HSE06 on r²SCAN geometries gives a Ga atom (bonded to 6 O; 3.80 Å from the defect) at an O vacancy (charge 0; the missing O was bonded to 2 In, 1 Ga and 1 Zn; nearest metals In at 1.7 Å, Ga at 1.8 Å, Zn at 2.2 Å, In at 2.4 Å and In at 3.4 Å) in amorphous In-Ga-Zn oxide (In:Ga:Zn = 3:2:1) (remark: such values missed their lab check; a learned potential made the glass) a gallium-71 quadrupolar coupling C_Q of 15.1 MHz.

r²SCAN+rVV10 predicts that a bilayer of α-In2Se3-type In2Te3 (fourfold side up) on α-In2Se3-type In2Te3 (fourfold side down) in AbBcA AcBbA stacking (sites lettered from the bottom, anions in capitals) (remark: not checked against measurements; a layer's own planes slip at some shifts, so it may keep its form only by symmetry) has an energy referenced to the AbBcA BaCcB stacking order of 121.32 meV per unit cell and a van der Waals gap (distance between facing atomic planes) of 4.202 Å.

GGA-PBEsol gives P at the Σ9 (114)[1$\bar{1}$0] symmetric tilt grain boundary in fcc Cu (0.92 solute atoms per nm²) (remark: the same calculation in r2SCAN missed its lab check; a lower structure may exist) a strongest-binding-site segregation energy, relative to the most stable site in bulk Cu (negative if bound) of -0.37 eV.

r2SCAN meta-GGA gives B migration by the interstitial mechanism in V (space group Im-3m) (remark: this method missed its lab check on diffusivities; run without spin, though r2SCAN would give the crystal moments) a classical energy barrier to three-dimensional migration (no ZPE) of 0.55 eV and an E$_{m}$ (3D diffusion, with ZPE) of 0.51 eV.

PBEsol on HSE06 geometries predicts that a Sc dopant on an Al site next to a Be dopant on an Al site in wurtzite aluminum nitride (charge +1, spin 1, about C1 symmetry, nucleus: Al with 4 N at 1.87 to 1.90 Å, 1.89 Å from the atom with the most spin) (remark: not a gapped ground state in this method; the isotropic part lacks core polarization) has an isotropic hyperfine parameter a for ²⁷Al of -11.1 MHz and a ²⁷Al anisotropic hyperfine constant b (A∥ = a + 2b) of 0.42 MHz.

PBE0-D3(BJ)/SMD//B3LYP-D4 gives aqueous H$_{2}$O$_{2}$ oxidation of the Si-C bond in a Si(OH)F$_{2}$-CH$_{3}$ cluster representing low-k SiCOH (3 further explicit waters, etchant at 1 mol/L, multistep oxidation) (remark: this method missed its lab check; the change with temperature is unreliable) a log10 of the reaction rate per bond in 1/s from the Eyring equation at 80 °C with 1 M etchant of -7.7.

LAK on r²SCAN geometries gives an O atom (bonded to 2 In and 3 Zn at 2.14 to 2.35 Å) in a-In-Zn-O (cation ratio In:Zn = 1:1) (defect-free, quenched sample 5) (remark: such values missed their lab check; a learned potential made the glass) a ¹⁷O quadrupole coupling constant (C_Q) of 1.68 MHz.

r2SCAN meta-GGA predicts that a Mn dopant on an Al site in cubic NiAl (nickel monoaluminide) (space group Pm$\bar{3}$m) (CsCl type structure, 108-site supercell) (remark: the lone C has another site of nearly the same energy) has a partial charge on manganese from Bader analysis of 0.59 e, a closest Mn-Ni contact of 2.51 Å, a Mn off-site displacement of 0.00 Å, a CN(Mn) of 14, a trace of the relaxation volume tensor of 1.1 Å³ and an isotropic part of the elastic dipole tensor of 1.2 eV.

HSE06 at r²SCAN's lattice gives B on Ga's site next to In on Ga's site in wurtzite GaN (space group P63mc) (charge 0, C1 symmetry, local vibrational mode: the 2nd highest of 7 found about its light atoms) (remark: the defect has a further local mode, which wasn't calculated; may lie within the host's longitudinal optical band) a harmonic frequency of 776 cm^-1.

r²SCAN on r²SCAN+rVV10 geometries gives the reaction Si-O + H2S → Si-SH + H-O of one molecule with one Si-O bond in fluorine-doped silicate glass (SiOF) with 7 at% F (Si$_{36}$F$_{8}$O$_{68}$ supercell) (lowest found in a search over such bonds) (remark: the same calculation in r2SCAN+rVV10 missed its lab check on reaction energies; the glass is a bond-switching model) an overall reaction energy from the free gas molecule and guest-free glass to the product (negative if downhill) of 0.39 eV.

r²SCAN+rVV10 predicts that the TiC(100)-supported Pt_6 cluster (bare support) (unreacted with the surface) (remark: this method missed its lab check; a larger cell may hold a lower, longer shape) has an energy of the heaped or upright form relative to the flat-lying form of -0.32 eV.

r2SCAN meta-GGA predicts that interstitially incorporated Ti in amorphous Si$_{3}$N$_{4}$ (charge +3, Fermi level at mid-gap, mean over cells' lowest sites) (remark: not checked against measurements; a learned potential made the glass; the guest binds to a flaw of the glass in some cells) has a solution energy relative to bulk Ti of 1.06 eV and an incorporation energy relative to an isolated Ti atom of -3.58 eV.